Compound & Symmetry & Theory & Result \\
\hline
BaPtGe & P213 & r²SCAN & density ρ 8.59 g/cc; energy above the lowest-energy combination of other phases -177 meV per atom; cohesive energy E_c 4.89 eV per atom; DOS at the Fermi level 0.21 per eV per atom \\
La3O2NBr2 & P3m1, trigonal & r2SCAN+rVV10 & density ρ 5.72 g/cc; energy above the lowest-energy combination of other phases 122 meV per atom; cohesive energy E_c 6.04 eV per atom \\
PtSnBr6 & R3, rhombohedral & r2SCAN+rVV10 & density ρ 5.39 g/cc; energy above the lowest-energy combination of other phases 53 meV per atom; cohesive energy E_c 2.83 eV per atom \\
YMgAl & F-43m, cubic & r²SCAN & density ρ 2.87 g/cc; energy above the lowest-energy combination of other phases 229 meV per atom; cohesive energy E_c 3.28 eV per atom; DOS at the Fermi level 0.00 per eV per atom \\
CuSi4P3 & Amm2, orthorhombic & r²SCAN & density ρ 3.03 g/cc; cohesive energy E_c 4.28 eV per atom; DOS at the Fermi level 0.053 per eV per atom \\
LiSi2BO6 & I-4, tetragonal & r²SCAN & density ρ 2.69 g/cc; energy above the lowest-energy combination of other phases 68 meV per atom; cohesive energy E_c 6.19 eV per atom \\
CsBa4Au3Sb2 & R3m & r2SCAN+rVV10 & density ρ 7.22 g/cc; energy above the lowest-energy combination of other phases 93 meV per atom; cohesive energy E_c 3.56 eV per atom \\
Ta5C3S4 & P3m1, trigonal & GGA-PBE & density ρ 9.00 g/cc; energy above the lowest-energy combination of other phases 50 meV per atom; cohesive energy E_c 7.21 eV per atom; DOS at the Fermi level 0.37 per eV per atom \\
MnH2F3(HF2) & C2, monoclinic & r2SCAN+U+rVV10 & density ρ 2.51 g/cc; energy above the lowest-energy combination of other phases 51 meV per atom \\
Ni3SnSbS2 & R-3m, rhombohedral & r²SCAN & density ρ 6.97 g/cc; energy above the lowest-energy combination of other phases 55 meV per atom; cohesive energy E_c 4.00 eV per atom; DOS at the Fermi level 0.30 per eV per atom \\
La6Ge3I5 & C2/m, monoclinic & r2SCAN+rVV10 & density ρ 5.52 g/cc; energy above the lowest-energy combination of other phases -13 meV per atom; cohesive energy E_c 4.65 eV per atom; DOS at the Fermi level 0.23 per eV per atom \\
NaScSe2 & R-3m, rhombohedral & r²SCAN & density ρ 4.08 g/cc; energy above the lowest-energy combination of other phases -137 meV per atom; cohesive energy E_c 4.38 eV per atom \\